A neutral vacancy on the bromine sublattice (V_Br) (site 3 of 3) in Br₅K₂Li₃ in C2/m (30-atom cell) was studied in r²SCAN (remark: doubtful: the cell's symmetry or starting geometry may have kept it from a lower structure), where its net spin magnetisation per cell equals 1 μB and its highest spin moment of any atom equals 0.012 μB.